Calculated properties

gaseous InMe(Me-amd), name: (N,N'-dimethylacetamidinato)(methyl)indium
functional: binary-encounter-Bethe (BEB) theory on Hartree-Fock orbitals with an ωB97M-V threshold
remark: not checked against measurements
peak total electron-impact ionization cross section: 21.2 Å²
electron energy at the peak of the ionization cross section: 76 eV

PCl$_{3}$(ads) on surface-fluorinated monoclinic-phase HfO$_{2}$($\bar{1}$11) with 18.3 F per 100 Å², coverage 0.76 per nm², intact
functional: r²SCAN+rVV10
remark: the surface is metastable, as it has a lower form
shortest bond from adsorbate P to surface Hf: 3.28 Å
largest change in P-Cl bond length on adsorption: -0.028 Å

amorphous InGaZnO$_{4}$, Zn atom (neighbours O at 1.91, 1.97, 2.07 and 2.11 Å; nearest metal Ga at 2.85 Å; 5.99 Å from the defect) at an O vacancy (charge +1; the missing O was bonded to 2 Ga and 1 Zn; nearest metals Ga at 1.1 Å, Zn at 2.1 Å, Ga at 2.8 Å, Ga at 3.0 Å and Ga at 3.2 Å)
functional: HSE06 on r²SCAN geometries
remark: a learned potential made the glass; this form is never the stable one in HSE06
net s spin on the atom (in its PAW sphere): -0.001 electrons
net p spin on the atom (in its PAW sphere): 0.003 electrons
net d spin on the atom (in its PAW sphere): 0.012 electrons

cristobalite-like GeSe$_{2}$ (space group #122), interstitial carbon (C$_{\mathrm{i}}$)
functional: DD-RSH-CAM
remark: a lower state may be missing; this method missed its lab check
transition level above valence band (+2/0): 0.66 eV
transition level below conduction band (+2/0): 2.22 eV
transition level above valence band (0/-1): 2.18 eV
transition level below conduction band (0/-1): 0.70 eV
transition level above valence band (-1/-2): 2.48 eV
transition level below conduction band (-1/-2): 0.40 eV